diamond cubic Si [Fd-3m], Ni on Si's site, charge -2, spin 1, about C3v symmetry, nucleus: Si with 4 Si at 2.36 Å, 5.9 Å from the atom with the most spin, mean of 6 alike / PBEsol on HSE06 geometries / net spin within the atom's Voronoi cell 0.028 electrons
4H-SiC [P63mc], Ni on Si's site, 4H polytype, charge 0, spin 1, on the hexagonal site of Si, about Cs symmetry, nucleus: C with 4 Si at 1.88 to 1.89 Å, 4.75 Å from the atom with the most spin / r²SCAN on HSE06 geometries / net spin within the atom's Voronoi cell 0.023 electrons